First-principles data

| crystal | system | functional | proportion of the vibrational mode's kinetic energy localised on the magnesium of the defect | kinetic energy fraction of the mode localized on a Ga atom near the defect | fraction of the mode's kinetic energy on one N atom 2.05 Å from the defect Mg atom | vibration angle of the defect's Mg atom with respect to the c-axis [°] |
|---|---|---|---|---|---|---|
| GaN (gallium nitride) | Mg–Mn defect pair (MgGa–MnGa), charge -1, Cs symmetry, local vibrational mode: the 3rd highest of 4, in a phonon gap | DFT-r2SCAN | 0.37 | 0.08 | 0.02 | 34 |